Calculated properties

transition-state theory on ωB97M-V//r²SCAN+rVV10 predicts that the reaction Mo(cht)(CO)2* + H2 → Mo(cht)(CO)2(H2) (which leaves the surface) on Si3N4 (amorphous, 4.3 NH2/nm² and 4.3 NH/nm²) with the adsorbate from Mo(cht)(CO)3 → Mo(cht)(CO)2* + CO (lateral cell area 1.16 nm², under 10 Pa of gas) (remark: not checked against measurements; a lower path may exist; its edge-sharing tetrahedra may be unusually reactive; one patch of a glass that a learned potential made; the slab has a lower form) has a log10(net TOF / s⁻¹) at 150 °C, without competing reactions of -7.5, a log10(net TOF / s⁻¹) at 250 °C, without competing reactions of -5.3, a log10(net TOF / s⁻¹) at 350 °C, without competing reactions of -3.8 and a log10(net TOF / s⁻¹) at 450 °C, without competing reactions of -2.7.
transition-state theory on r²SCAN+rVV10 predicts that the reaction O-H* + HfCp2Cl2 → O-Hf(C5H5)2Cl* + HCl (HfCp2Cl2 = dichlorobis(cyclopentadienyl)hafnium) at a full inhibitor layer of butanethiol (bound by BuSH + OH* → C4H9S* + H2O; 3.3 per nm²) on amorphous HfO2 with 6.7 OH per nm² (1.19 nm² cell, gas at 10 Pa) (remark: not checked against measurements; a surface atom is drawn up, over an unknown barrier; from a constrained structure, not a true saddle; one patch of a glass that a learned potential made; the products lie above the transition state; the top may be a constrained point on the way into the layer; with estimated vibrations) has a log10(net TOF / s⁻¹) at 150 °C, without competing reactions of -13.7, a log10(net TOF / s⁻¹) at 250 °C, without competing reactions of -11.2 and a log10(net TOF / s⁻¹) at 350 °C, without competing reactions of -9.7.
transition-state theory on r²SCAN+rVV10 predicts that the reaction Hf(NMe2)4 → C8H23HfN4* + H* (by C-H scission; Hf(NMe2)4 = tetrakis(dimethylamido)hafnium) at a full inhibitor layer of butanethiol (bound by BuSH → C4H9S* + ½ H2; 6.1 per nm²) on bare Co(0001) (1.47 nm² cell, gas at 10 Pa) (remark: not checked against measurements; a surface atom is drawn up, over an unknown barrier; from a constrained structure, not a true saddle; the final products' energy is unknown; with estimated vibrations) has a log10(net TOF / s⁻¹) at 150 °C, without competing reactions of -59.0, a log10(net TOF / s⁻¹) at 250 °C, without competing reactions of -48.7 and a log10(net TOF / s⁻¹) at 350 °C, without competing reactions of -41.8.
transition-state theory on r²SCAN+rVV10 predicts that the reaction AlMe3 → C3H8Al* + H* (by C-H scission; AlMe3 = trimethylaluminium) at a full inhibitor layer of (dimethylamino)trimethylsilane (bound by SiMe3(NMe2) → SiC5H14N* + ½ H2; 2.0 per nm²) on bare tungsten(110) (lateral cell area 1.48 nm², under 10 Pa of gas) (remark: not checked against measurements; from a constrained structure, not a true saddle; other bonds change too; the top may be a constrained point on the way into the layer; with estimated vibrations) has a log10(net TOF / s⁻¹) at 150 °C, without competing reactions of 1.7, a log10(net TOF / s⁻¹) at 250 °C, without competing reactions of 1.4 and a log10(net TOF / s⁻¹) at 350 °C, without competing reactions of 1.3.
transition-state theory on rev-vdW-DF2//r²SCAN+rVV10 gives the reaction [C4H9S]* + Ru(EtCp)2 → EtCp* + [C4H9S]Ru(EtCp) (Ru(EtCp)2 = bis(ethylcyclopentadienyl)ruthenium) at a full inhibitor layer of butanethiol (bound by BuSH → C4H9S* + ½ H2; 5.9 per nm²), less one molecule per cell, on bare Mo(110) (1.54 nm² cell, gas at 10 Pa) (remark: not checked against measurements; a structure isn't fully relaxed; from a constrained structure, not a true saddle; the final products' energy is unknown; with estimated vibrations) a log10(net TOF / s⁻¹) at 150 °C, without competing reactions of -54.3, a log10(net TOF / s⁻¹) at 250 °C, without competing reactions of -44.3 and a log10(net TOF / s⁻¹) at 350 °C, without competing reactions of -37.4.
transition-state theory on r²SCAN+rVV10 gives the reaction [C4H9S]* + Hf(NMe2)4 → NMe2* + [C4H9S]Hf(NMe2)3 (Hf(NMe2)4 = tetrakis(dimethylamido)hafnium) at a full inhibitor layer of butanethiol (bound by BuSH → C4H9S* + ½ H2; 5.7 per nm²), less one molecule per cell, on bare Ru(0001) (1.57 nm² cell, gas at 10 Pa) (remark: not checked against measurements; from a constrained structure, not a true saddle; the final products' energy is unknown; with estimated vibrations) a log10(net TOF / s⁻¹) at 150 °C, without competing reactions of -49.8, a log10(net TOF / s⁻¹) at 250 °C, without competing reactions of -41.5 and a log10(net TOF / s⁻¹) at 350 °C, without competing reactions of -35.9.
transition-state theory on optB88-vdW//r²SCAN+rVV10 gives the reaction O-H* + Ru(cymene)(chd) → O-Ru(chd)(cymene·H)* (Ru(cymene)(chd) = (1,3-cyclohexadiene)(p-cymene)ruthenium) on Cu2O(100) with 5.6 bridging OH/nm² (model of native copper oxide) (lateral cell area 1.43 nm², under 10 Pa of gas) (remark: r2SCAN+rVV10 missed its lab check on sticking probabilities; a lower path may exist; crowded by its periodic images; the product can fall back, so it assumes a further step that takes 1 s; with estimated vibrations) a log10(net TOF / s⁻¹) at 150 °C, without competing reactions of -17.6, a log10(net TOF / s⁻¹) at 250 °C, without competing reactions of -16.8, a log10(net TOF / s⁻¹) at 350 °C, without competing reactions of -16.7 and a log10(net TOF / s⁻¹) at 450 °C, without competing reactions of -16.7.
transition-state theory on optB88-vdW//r²SCAN+rVV10 predicts that the reaction O-H* + BuCCH → O-(BuCCH·H)* (BuCCH = 1-hexyne) on amorphous Al2O3 with 7.2 OH per nm² (1.11 nm² cell, gas at 10 Pa) (remark: r2SCAN+rVV10 missed its lab check on sticking probabilities; includes a surface proton's move; one patch of a glass that a learned potential made; other bonds change too; the product can fall back, so it assumes a further step that takes 1 s; the slab has a lower form) has a log10(net TOF / s⁻¹) at 150 °C, without competing reactions of -7.6, a log10(net TOF / s⁻¹) at 250 °C, without competing reactions of -8.3, a log10(net TOF / s⁻¹) at 350 °C, without competing reactions of -9.4 and a log10(net TOF / s⁻¹) at 450 °C, without competing reactions of -10.2.
transition-state theory on rev-vdW-DF2//r²SCAN+rVV10 predicts that the reaction O-[C6H15Si]* + Ru(EtCp)2 → O-Ru(EtCp)* + [C6H15Si]EtCp (Ru(EtCp)2 = bis(ethylcyclopentadienyl)ruthenium) at a full inhibitor layer of (tert-butyl)(dimethylamino)dimethylsilane (bound by SiMe2(tBu)(NMe2) + H* → SiC6H15* + C2H7N; 0.7 per nm²) on methylated amorphous SiO2 (a model of SiOCH), with 2.8 Si-CH3 and 1.4 OH per nm² (1.45 nm² cell, gas at 10 Pa) (remark: not checked against measurements; a structure isn't fully relaxed; from a constrained structure, not a true saddle; one patch of a glass that a learned potential made; the final products' energy is unknown; the slab may have a lower form; with estimated vibrations) has a log10(net TOF / s⁻¹) at 150 °C, without competing reactions of -34.0, a log10(net TOF / s⁻¹) at 250 °C, without competing reactions of -27.7 and a log10(net TOF / s⁻¹) at 350 °C, without competing reactions of -23.5.
transition-state theory on rev-vdW-DF2//r²SCAN+rVV10 predicts that the reaction O-H* + MoCl5 → O-MoCl4* + HCl at a full inhibitor layer of trimethoxy(propyl)silane (bound by Si(nPr)(OMe)3 + H* → SiC5H13O2* + CH4O; 1.8 per nm²) on TiN(111) covered by a complete O layer continuing the N sublattice, with H on one third of the O atoms (lateral cell area 1.62 nm², under 10 Pa of gas) (remark: not checked against measurements; each molecule is taken to wait as the bound ion; from a constrained structure, not a true saddle; the adsorbed precursor is ionized, so this holds only at about one per cell; with estimated vibrations) has a log10(net TOF / s⁻¹) at 250 °C, without competing reactions of 4.0, a log10(net TOF / s⁻¹) at 400 °C, without competing reactions of 3.7 and a log10(net TOF / s⁻¹) at 550 °C, without competing reactions of 3.2.
transition-state theory on r²SCAN+rVV10 predicts that the reaction Hf(NMe2)4 → C8H23HfN4* + H* (by C-H scission; Hf(NMe2)4 = tetrakis(dimethylamido)hafnium) at a full inhibitor layer of diethyl sulfide (bound by Et2S → C4H9S* + ½ H2; 2.7 per nm²), less one molecule per cell, on bare copper(111) (lateral cell area 1.48 nm², under 10 Pa of gas) (remark: not checked against measurements; assumes that the H is carried off; with estimated vibrations) has a log10(net TOF / s⁻¹) at 150 °C, without competing reactions of -6.9, a log10(net TOF / s⁻¹) at 250 °C, without competing reactions of -6.6 and a log10(net TOF / s⁻¹) at 350 °C, without competing reactions of -6.4.
transition-state theory on r²SCAN+rVV10 gives the reaction [C5H7O2]* + Ru(tmm)(CO)3 → [C5H7O2]Ru(tmm)(CO)2* + CO (Ru(tmm)(CO)3 = tricarbonyl(trimethylenemethane)ruthenium) at a full inhibitor layer of acetylacetone (enol) (bound by Hacac → C5H7O2* + ½ H2; 2.4 per nm²) on bare platinum(111) (lateral cell area 1.67 nm², under 10 Pa of gas) (remark: not checked against measurements; an unconfirmed saddle; with estimated vibrations) a log10(net TOF / s⁻¹) at 150 °C, without competing reactions of -16.0, a log10(net TOF / s⁻¹) at 250 °C, without competing reactions of -13.3 and a log10(net TOF / s⁻¹) at 350 °C, without competing reactions of -11.4.
transition-state theory on r²SCAN+rVV10 gives the reaction Si2H6 → SiH2(SiH3)* + H* (opening one of the surface's Si-Ge bonds) on Cl-terminated Si0.5Ge0.5(100)-(2×1) (one Cl per dimer atom) (lateral cell area 1.22 nm², under 10 Pa of gas) (remark: this method missed its lab check on sticking probabilities; a lower path may exist; a lower, reacted state exists; one random arrangement of the alloy; the product can fall back, so it assumes a further step that takes 1 s; with estimated vibrations) a log10(net TOF / s⁻¹) at 150 °C, without competing reactions of -20.1, a log10(net TOF / s⁻¹) at 250 °C, without competing reactions of -16.2, a log10(net TOF / s⁻¹) at 350 °C, without competing reactions of -14.9 and a log10(net TOF / s⁻¹) at 450 °C, without competing reactions of -14.6.
transition-state theory on rev-vdW-DF2//r²SCAN+rVV10 predicts that the reaction O-H* + Ru(chd)(CO)3 → O-Ru(CO)3(chd·H)* (Ru(chd)(CO)3 = tricarbonyl(1,3-cyclohexadiene)ruthenium) on a-Ta2O5 (4.7 OH/nm²) (lateral cell area 1.27 nm², under 10 Pa of gas) (remark: this method missed its lab check on sticking probabilities; one patch of a glass that a learned potential made; other bonds change too; the product can fall back, so it assumes a further step that takes 1 s; the slab has a lower form; with estimated vibrations) has a log10(net TOF / s⁻¹) at 150 °C, without competing reactions of -10.5, a log10(net TOF / s⁻¹) at 250 °C, without competing reactions of -11.5, a log10(net TOF / s⁻¹) at 350 °C, without competing reactions of -12.2 and a log10(net TOF / s⁻¹) at 450 °C, without competing reactions of -12.7.
transition-state theory on rev-vdW-DF2//r²SCAN+rVV10 predicts that the reaction Hf(NMe2)4 → Hf(NMe2)3* + NMe2* (Hf(NMe2)4 = tetrakis(dimethylamido)hafnium) on a-TiO2 (4.1 OH/nm²) (lateral cell area 1.46 nm², under 10 Pa of gas) (remark: this method missed its lab check on sticking probabilities; one patch of a glass that a learned potential made; the product can fall back, so it assumes a further step that takes 1 s; with estimated vibrations) has a log10(net TOF / s⁻¹) at 150 °C, without competing reactions of -5.1, a log10(net TOF / s⁻¹) at 250 °C, without competing reactions of -6.8, a log10(net TOF / s⁻¹) at 350 °C, without competing reactions of -8.7 and a log10(net TOF / s⁻¹) at 450 °C, without competing reactions of -10.2.
transition-state theory on r²SCAN+rVV10 predicts that the reaction Si(nPr)(OMe)3 → Si(nPr)(OMe)2* + OMe* (Si(nPr)(OMe)3 = trimethoxy(propyl)silane) on clean (001) surface of C54-type TiSi2 (lateral cell area 1.57 nm², under 10 Pa of gas) (remark: this method missed its lab check on sticking probabilities; a lower, reacted state exists; includes a rearrangement of the surface; other bonds change too; the product can fall back, so it assumes a further step that takes 1 s; the slab has a lower form) has a log10(net TOF / s⁻¹) at 150 °C, without competing reactions of 0.0, a log10(net TOF / s⁻¹) at 250 °C, without competing reactions of 0.2, a log10(net TOF / s⁻¹) at 350 °C, without competing reactions of 0.2 and a log10(net TOF / s⁻¹) at 450 °C, without competing reactions of -1.4.